Simulation summary

Crystal & Symmetry & System & Functional & Atomic volume [Å³/atom] \\
\hline
ZrTi4N5 & I4/m & -4.5% uniaxial strain along [100] & GFN1-xTB (tight binding) & 9.2 \\